Computed values

1. Sn₃GeO₈ (space group C2/m), (001) in-plane biaxial strain of +3%: rigid-ion Morse (force field) energy difference ΔE with respect to the unstrained lattice 21.62 meV atom⁻¹, mean in-plane stress σ∥ (positive = tensile) 9.899 GPa